DFT results

Compound, System, Functional, Remark, Bader charge on the reacting Al atom in the transition state [e], Bader charge on the reacting H atom in the transition state [e]
amorphous Al₂O₃ with 7.2 OH per 100 Å² of surface, "reaction C5H7O2* + H* → Hacac at a full inhibitor layer of acetylacetone (enol) (bound by Hacac + OH* → C5H7O2* + H2O; 3.6 per nm²), slab cell with a surface area of 1.11 nm²", r2SCAN+rVV10, one patch of a glass that a learned potential made; the slab has a lower form, 2.59, 0.64